Calculated properties

Formula & Case & Theory & Remark & Result \\
\hline
the reaction cyclo[CH(O)CHCHCHCH]* + O* → cyclo[CCHCH(O)CHCH]* + OH* on Mo(321) & - & harmonic transition-state theory on rev-vdW-DF2 & this method missed its lab check on barriers & log10 of the forward rate constant in s⁻¹ (200 °C, per site at unit coverages) -1.6; log10 of the forward rate constant in s⁻¹ (300 °C, per site at unit coverages) 1.0; log10 of the forward rate constant in s⁻¹ (400 °C, per site at unit coverages) 2.8; log10 of the backward rate constant in s⁻¹ (300 °C, per site at unit coverages) 5.7 \\
breakup of the free negative ion AlBrI⁻ into AlBr⁻ and I fragments & - & ωB97M-V//ωB97X-D3(BJ) & not checked against measurements & dissociation energy at 0 K 3.91 eV \\
monoclinic (P21/c) ZrO2 with La on 3.12% of the cation sites and Cl on 1.56% of the anion sites & stress-free, one quasi-random Zr31LaO63Cl cell & HSE & - & mean static permittivity (at fixed strain) 20.1; lowest principal static permittivity (at fixed strain) 17.0; middle principal static permittivity (at fixed strain) 20.7; highest principal static permittivity (at fixed strain) 22.7 \\
BH3 adsorbed on bare Cu(111) & coverage 1.14 per nm², intact & rev-vdW-DF2 & the same calculation in r2SCAN+rVV10 missed its lab check & adsorption energy (against half a free B2H6 molecule) -0.40 eV \\